r2SCAN predicts that O6SbTeTl (space group P312, #149) (biaxially strained by -1% in the (0001) plane) has a lowest optical phonon at the zone centre (negative if imaginary) of 46.20 cm⁻¹, a mean electronic relative permittivity of 3.464, a long-wavelength refractive index (mean over directions) of 1.861 and a birefringence (extraordinary less ordinary index) of -0.071. PBEsol predicts that BaCaMgTe3 (space group Cmcm) (+3% biaxial strain in the (100) plane) has a lowest optical phonon at the zone centre (negative if imaginary) of 23.56 cm⁻¹, a mean electronic relative permittivity of 6.567 and a long-wavelength refractive index (mean over directions) of 2.562.